Simulation summary

* hexagonal VWC2 (space group P-6, no. 174): DFT (r2SCAN) phonon-limited resistivity at 300 K 50.8 μΩ cm
* tetragonal ZnAg5Sr (space group I-4m2, no. 119): DFT (r2SCAN) phonon-limited resistivity at 300 K 14.1 μΩ cm
* Hf3Ag (space group P4/mmm): DFT (r2SCAN) phonon-limited resistivity at 300 K 44.6 μΩ cm
* trigonal Lu2N (space group P-3m1, no. 164), fixed Y2N cell: DFT (r2SCAN) phonon-limited resistivity at 300 K 61.4 μΩ cm